Computed values

Task: estimate the r2SCAN+rVV10 result for the etch step F2(g) → 2 F (each on 2 Zn) (F2 breaking its F-F bond) on clean wurtzite ZnO(10-10) surface (1.34 nm² slab model).
Answer: pre-reaction highest occupied energy level of the slab with respect to vacuum -5.91 eV, vacuum-referenced lowest unoccupied eigenvalue of the slab prior to the step -4.68 eV and change in surface-normal dipole per cell with products adsorbed vs. the pre-reaction surface (outward positive) -0.67 e Å

Q: What does r2SCAN+rVV10 give for the reaction Al(CH3)2* → AlCH3* + CH3* (decomposition of an adsorbed fragment; the group's CH3 moves to a surface Ga atom that is bonded to its site, and its Al atom bonds to a surface P atom that is two bonds from its site) at two bonded surface atoms (Ga-CH3 and P-Al(CH3)2) on otherwise clean GaP(110) (1.25 nm² cell) (remark: its k-points omit Γ, so the gap may be too wide; the initial surface has a lower form; the surface rearranged as it relaxed)?
A: The vacuum-aligned highest occupied eigenvalue of the initial slab is -5.31 eV and the lowest unoccupied eigenvalue of the slab prior to the step (E<sub>vac</sub> = 0) is -3.39 eV.

Q: What does r2SCAN+rVV10 give for the reaction N-H* + BMe3 → N-BMe2* + CH4 (first ligand exchange) on β-Si<sub>3</sub>N<sub>4</sub>(0001) surface with 6.0 NH<sub>2</sub>/nm² and 6.0 NH/nm² (lateral cell size 1.50 nm²)?
A: The post-reaction HOMO level of the slab relative to E<sub>vac</sub> (any gaseous by-product removed) is -4.55 eV, the vacuum-aligned lowest empty level of the slab after reaction and purge of any gaseous product is -0.67 eV and the change in outward dipole moment per cell from the pre-reaction to the post-reaction surface (any gaseous product removed) is -0.25 e Å.

Q: What does r2SCAN+rVV10 give for the reaction O-H* + BF3 → O-BF2* + HF (first ligand exchange) on (101) surface of α-cristobalite SiO<sub>2</sub> with 4.9 Q³ silanols per nm² (lateral cell size 1.63 nm²)?
A: The post-reaction HOMO level of the slab relative to E<sub>vac</sub> (any gaseous by-product removed) is -8.42 eV, the vacuum-aligned lowest empty level of the slab after reaction and purge of any gaseous product is -1.66 eV and the change in outward dipole moment per cell from the pre-reaction to the post-reaction surface (any gaseous product removed) is -0.10 e Å.

Q: What does r2SCAN+rVV10 give for the etch step *ZrCl2 + HCl(g) → *ZrCl2-Cl + H (on 1 O), where Cl is shared with Zr (HCl splitting its H-Cl bond; once the site has reacted with 2 HCl) on pristine (001) facet of monoclinic-phase ZrO<sub>2</sub> (1.07 nm² slab model) (remark: the surface is metastable, as it has a lower form)?
A: The pre-reaction highest occupied energy level of the slab with respect to vacuum is -7.58 eV, the vacuum-referenced lowest unoccupied eigenvalue of the slab prior to the step is -3.65 eV and the change in surface-normal dipole per cell with products adsorbed vs. the pre-reaction surface (outward positive) is -0.04 e Å.

Q: What does r2SCAN+rVV10 give for the reaction PH3(g) → PH2* + H* (dissociative adsorption) at the two atoms of one dimer (bare As and bare As) on clean AlAs(001) in its c(4×4)-β reconstruction (centre dimer within its dimer block, A = 1.28 nm²) (remark: its k-points omit Γ, so the gap may be too wide)?
A: The vacuum-aligned highest occupied eigenvalue of the initial slab is -5.33 eV and the lowest unoccupied eigenvalue of the slab prior to the step (E<sub>vac</sub> = 0) is -4.15 eV.

Task: estimate the r2SCAN+rVV10 result for the etch step (*GeH)(*Si)2SiH + Cl2(g) → (*Si)2SiHCl + *GeHCl (Cl2 breaking the Si-Ge dimer bond) on dimerized Si<sub>0.5</sub>Ge<sub>0.5</sub>(100)-(2×1) with all dimer atoms singly capped by hydrogen (scission of the 2.46 Å bond at the Si center initially coordinated by one H (1.49 Å), two Si (2.35, 2.36 Å) and one Ge (2.46 Å), 1.22 nm² cell) (remark: its k-points omit Γ, so the gap may be too wide; one random arrangement of the alloy).
Answer: pre-reaction highest occupied energy level of the slab with respect to vacuum -5.06 eV and vacuum-referenced lowest unoccupied eigenvalue of the slab prior to the step -3.38 eV

Task: estimate the r2SCAN+rVV10 result for the reaction N2H4 → NHNH2* + H* (dissociative adsorption) on bare a-InGaZnO<sub>4</sub> (lateral cell size 1.16 nm²) (remark: one patch of a glass that a learned potential made).
Answer: vacuum-aligned highest occupied eigenvalue of the initial slab -7.25 eV, lowest unoccupied eigenvalue of the slab prior to the step (E<sub>vac</sub> = 0) -5.33 eV and surface-normal dipole of the simulation cell at the TS minus that of the surface before reaction (positive outwards) 0.72 e Å

Task: estimate the r2SCAN+rVV10 result for the etch step Br2(g) → Br (on a further H) + Br (on the site's own Ge and its neighbour Ge), with the surface's Ge-Ge (the named bond) and Ge-H parted, which frees HBr (the first reaction of Br2 near the Ge-Ge dimer bond of (*Ge)2(*GeH)GeBr) on Ge(100)-(2×1), with one H on each dimer atom (1.28 nm² cell) (remark: its k-points omit Γ, so the gap may be too wide).
Answer: pre-reaction highest occupied energy level of the slab with respect to vacuum -5.21 eV and vacuum-referenced lowest unoccupied eigenvalue of the slab prior to the step -3.82 eV

Q: What does r2SCAN+rVV10 give for the etch step (*C)3SiH + H2O2(g) → (*C)2SiH(OH) + *C(OH) (H2O2 breaking the Si-C back bond) on 4H-SiC(0001) with a single hydrogen atom chemisorbed on each first-layer Si atom (0.98 nm² slab model) (remark: on the hexagonally stacked one of this polytype's two terraces)?
A: The pre-reaction highest occupied energy level of the slab with respect to vacuum is -6.13 eV and the vacuum-referenced lowest unoccupied eigenvalue of the slab prior to the step is -3.29 eV.